Computed values

Q: What does rev-vdW-DF2//r²SCAN+rVV10 give for the reaction Zr-O-H* + Zr(NMe2)4 → Zr-O-Zr(NMe2)3* + HNMe2 (next cycle's ligand exchange; following O-H* + ZrCl4 → O-ZrCl3* + HCl and then O-ZrCl3* + H2O → O-ZrCl2(OH)* + HCl and then O-ZrCl2(OH)* + H2O → O-ZrCl(OH)2* + HCl and then O-ZrCl(OH)2* + H2O → O-Zr(OH)3* + HCl; the grafted Zr is bonded to one O and one OH of the surface) on SiO₂(101) (α-cristobalite, 4.9 single silanols/nm²) (computational cell spanning 1.63 nm^2) (remark: not checked against measurements)?
A: The adsorption energy E_ads of the reactant (negative = exothermic) is -1.84 eV, the overall reaction energy ΔE (isolated reactants → isolated products) is -1.44 eV, the reaction energy at the best site found, after byproduct desorption and relative to the separated reactants is -1.64 eV, the reaction energy from isolated reactants to adsorbed products (before desorption) is -2.72 eV and the volatile by-product desorption energy is 1.28 eV.